Simulation summary

DFT-r2SCAN predicts that La4PdO7 (C2/m) (-3% uniaxial strain along [100]) has a computed min. direct gap of 1.022 eV.
DFT-HSE06 predicts that Mg5Hg2Se7 (R3m) (on the lattice of Cd5Hg2Se7) has a computed min. direct gap of 1.304 eV.
DFT-r2SCAN predicts that ordered In0.6Al0.3Ga0.1P (No. 6) (-4.5% (100) biaxial strain, out-of-plane dimension fixed) has a computed min. direct gap of 1.417 eV.
GW (G₀W₀@r²SCAN) predicts that La1 O6 Sc1 W1 (No. 149) (lattice parameters set to LaAlWO6 values) has a computed min. direct gap of 5.281 eV.